Computed values

[DFT (r2SCAN)] Fe2NiW (#123), at 7.5 GPa: change in volume = -2.999 %
[DFT (r2SCAN)] ordered GeAs0.25P0.75 (#107), at 9 GPa: change in volume = -8.717 %
[hybrid DFT (HSE06)] Cs2F4Sr (#139), at 1 GPa: change in volume = -2.943 %
[DFT (r2SCAN)] AlBP2 (#156), at 10 GPa: change in volume = -7.601 %
[DFT (r2SCAN)] Cs2F6Pd (#164), at 10 GPa: change in volume = -18.84 %
[r2SCAN+D3(BJ)] FNS (#114), at 4 GPa: change in volume = -13.74 %
[DFT (r2SCAN)] InGa4P2Sb3 (R3m), at 1 GPa: change in volume = -1.587 %
[DFT (r2SCAN)] AgCu2Ir (#123), at 5 GPa: change in volume = -2.671 %
[hybrid DFT (HSE06)] Al5AsInSb5 (#156), at 1.5 GPa: change in volume = -2.482 %
[DFT (r2SCAN)] wurtzite Si0.5Ge0.5 (#186), at 3 GPa: change in volume = -3.237 %
[DFT (r2SCAN)] BSi2P (I-42d), at 12 GPa: change in volume = -7.778 %
[DFT (r2SCAN)] Al2TeSe4 (I4/m), at 1.5 GPa: change in volume = -5.998 %
[DFT (r2SCAN)] ordered In0.5Al0.5N (#166), at 7.5 GPa: change in volume = -3.073 %
[DFT (r2SCAN)] As2BaMg2O8 (#148), at 1.5 GPa: change in volume = -2.624 %
[hybrid DFT (HSE06)] La2O5Te2Zr2 (#139), at 3 GPa: change in volume = -6.452 %
[DFT (r2SCAN)] Ga3PSb2 (#156), at 1 GPa: change in volume = -1.583 %
[DFT (r2SCAN)] wurtzite magnesium telluride, at 2 GPa: change in volume = -4.674 %
[r2SCAN+D3(BJ)] AlSSi (#166), at 2 GPa: change in volume = -4.032 %
[DFT (r2SCAN)] SnSiGe2 (P-4m2), at 0.5 GPa: change in volume = -0.741 %
[DFT (r2SCAN)] Co2NiGe2 (R3m), at 8 GPa: change in volume = -4.074 %
[r2SCAN+D3(BJ)] ZrTaSnS6 (P3m1), at 1 GPa: change in volume = -2.740 %
[HSE06+D3] Hf2S6Sn (#164), at 1 GPa: change in volume = -3.926 %
[DFT (r2SCAN)] C5NbSi3Ta (#156), at 6 GPa: change in volume = -2.704 %
[DFT (r2SCAN)] CGe3Sn6 (#160), at 6 GPa: change in volume = -8.427 %
[DFT (r2SCAN)] AsNa3Sb2Sr3 (#189), at 3 GPa: change in volume = -7.439 %
[DFT (r2SCAN)] ZnMoO4 (I41/a), at 12 GPa: change in volume = -10.68 %
[DFT (r2SCAN)] Ru2VZn (#123), at 12 GPa: change in volume = -4.440 %
[DFT (r2SCAN)] In4P2AsSb (P3m1), at 1 GPa: change in volume = -1.674 %
[DFT-PBEsol] AuNi2Pt3 (#123), at 7.5 GPa: change in volume = -2.866 %
[HSE06+D3] As2Se3 (arsenic(III) selenide) (#164), at 1 GPa: change in volume = -3.051 %
[DFT (r2SCAN)] Nb2Pt (I4/mcm), at 3 GPa: change in volume = -1.303 %
[DFT (r2SCAN)] AgCoCuTi (#99), at 4 GPa: change in volume = -2.582 %